According to r2SCAN shifted to the HSE06 gap, GdTbZn₂As₂O₂ (space group No. 99) has a refractive index n (λ → ∞) of 3.02, an optical permittivity ε_opt of 9.10, a refractive index at a wavelength of 589 nm of 3.40, a long-wavelength birefringence of 0.171, a birefringence value (Δn) at λ = 589 nm of 0.328 and an E_onset (direct absorption, α = 1/μm) of 2.35 eV.
At the r2SCAN+rVV10 shifted to the HSE06 gap level, Na2MgSe2 (space group Ibam) shows a refractive index n (λ → ∞) of 2.04, an optical permittivity ε_opt of 4.15, a refractive index at a wavelength of 589 nm of 2.13, a long-wavelength birefringence of 0.058, a birefringence value (Δn) at λ = 589 nm of 0.072 and a V_d of 14.
At the r2SCAN+rVV10 shifted to the HSE06 gap level, C₈H₃F₂NO (space group No. 19) shows a refractive index n (λ → ∞) of 1.79, an optical permittivity ε_opt of 3.21, a refractive index at a wavelength of 589 nm of 1.85, a long-wavelength birefringence of 0.333, a birefringence value (Δn) at λ = 589 nm of 0.376 and a V_d of 18.
At the r2SCAN+rVV10 shifted to the HSE06 gap level, KLaGeSe₄ (space group No. 4) shows a refractive index n (λ → ∞) of 2.38, an optical permittivity ε_opt of 5.69, a refractive index at a wavelength of 589 nm of 2.56, a long-wavelength birefringence of 0.108, a birefringence value (Δn) at λ = 589 nm of 0.159 and an E_onset (direct absorption, α = 1/μm) of 2.74 eV.
At the r2SCAN+rVV10 shifted to the HSE06 gap level, C8H12Cl2N4Zn (space group P-1) shows a refractive index n (λ → ∞) of 1.74, an optical permittivity ε_opt of 3.01, a refractive index at a wavelength of 589 nm of 1.77, a long-wavelength birefringence of 0.243, a birefringence value (Δn) at λ = 589 nm of 0.280 and a V_d of 26.
According to r2SCAN shifted to the HSE06 gap, ordered Hg₀.₅Zn₀.₅CrO₄ (space group No. 164) has a refractive index n (λ → ∞) of 2.23, an optical permittivity ε_opt of 4.98, a refractive index at a wavelength of 589 nm of 2.36, a long-wavelength birefringence of 0.043, a birefringence value (Δn) at λ = 589 nm of 0.092 and a V_d of 12.
According to r2SCAN shifted to the HSE06 gap, K₂AlHF₄ (space group No. 123) has a refractive index n (λ → ∞) of 1.40, an optical permittivity ε_opt of 1.95, a refractive index at a wavelength of 589 nm of 1.41, a long-wavelength birefringence of 0.035, a birefringence value (Δn) at λ = 589 nm of 0.037 and a V_d of 84.
According to r2SCAN shifted to the HSE06 gap, Na₃LiWO₅ (space group No. 2) has a refractive index n (λ → ∞) of 1.87, an optical permittivity ε_opt of 3.49, a refractive index at a wavelength of 589 nm of 1.91, a long-wavelength birefringence of 0.084, a birefringence value (Δn) at λ = 589 nm of 0.098 and a V_d of 28.
At the r2SCAN+rVV10 shifted to the HSE06 gap level, ZnIn₂TeS₃ (space group No. 10) shows a refractive index n (λ → ∞) of 2.59, an optical permittivity ε_opt of 6.71, a refractive index at a wavelength of 589 nm of 2.84, a long-wavelength birefringence of 0.074, a birefringence value (Δn) at λ = 589 nm of 0.053 and an E_onset (direct absorption, α = 1/μm) of 1.92 eV.
At the r2SCAN+U shifted to the HSE06 gap level, TiV₃O₈ (space group No. 9) shows a refractive index n (λ → ∞) of 2.36, an optical permittivity ε_opt of 5.55, a refractive index at a wavelength of 589 nm of 2.61, a long-wavelength birefringence of 0.131, a birefringence value (Δn) at λ = 589 nm of 0.172 and an E_onset (direct absorption, α = 1/μm) of 2.35 eV.
At the r2SCAN+rVV10 shifted to the HSE06 gap level, C₉H₇N₃O (space group No. 15) shows a refractive index n (λ → ∞) of 1.86, an optical permittivity ε_opt of 3.45, a refractive index at a wavelength of 589 nm of 1.93, a long-wavelength birefringence of 0.592, a birefringence value (Δn) at λ = 589 nm of 0.700 and a V_d of 14.
At the r2SCAN+U shifted to the HSE06 gap level, Li₄Mn₃Fe(BO₃)₄ (space group No. 1) shows a refractive index n (λ → ∞) of 1.73, an optical permittivity ε_opt of 3.01, a refractive index at a wavelength of 589 nm of 1.76, a long-wavelength birefringence of 0.043, a birefringence value (Δn) at λ = 589 nm of 0.044 and a V_d of 45.
According to r2SCAN+rVV10 shifted to the HSE06 gap, Tl₂SrSnCl₆ (space group No. 146) has a refractive index n (λ → ∞) of 1.93, an optical permittivity ε_opt of 3.73, a refractive index at a wavelength of 589 nm of 1.99, a long-wavelength birefringence of 0.036, a birefringence value (Δn) at λ = 589 nm of 0.037 and a V_d of 21.
At the r2SCAN+rVV10 shifted to the HSE06 gap level, C16H11ClN2O4 (space group P-1) shows a refractive index n (λ → ∞) of 1.89, an optical permittivity ε_opt of 3.56, a refractive index at a wavelength of 589 nm of 1.97, a long-wavelength birefringence of 0.605, a birefringence value (Δn) at λ = 589 nm of 0.725 and a V_d of 13.
According to r2SCAN shifted to the HSE06 gap + spin-orbit coupling, Ca₄BiAsI₂ (space group No. 10) has a refractive index n (λ → ∞) of 2.53, an optical permittivity ε_opt of 6.41, a refractive index at a wavelength of 589 nm of 2.95, a long-wavelength birefringence of 0.056, a birefringence value (Δn) at λ = 589 nm of 0.272 and an E_onset (direct absorption, α = 1/μm) of 1.59 eV.
At the r2SCAN shifted to the HSE06 gap level, Pu₂Cl₂F₃ (space group No. 12) shows a refractive index n (λ → ∞) of 2.12, an optical permittivity ε_opt of 4.48, a long-wavelength birefringence of 0.592, a birefringence value (Δn) at λ = 589 nm of 0.359, an E_onset (direct absorption, α = 1/μm) of 1.69 eV and a calculated absorption onset energy minus bandgap of 0.06 eV.